Crystal	Case	Theory	Remark	Lattice thermal conductivity at 300 K with defect scattering from the mass difference only [W/(m·K)]
3C-SiC	Bi(C), defect charge +1, concentration 1e20 cm⁻³, carrier-phonon scattering not included	PBEsol (partly with r2SCAN force constants) + T-matrix and Boltzmann transport	the same calculation in r2SCAN missed its lab check on dopants that give free carriers	150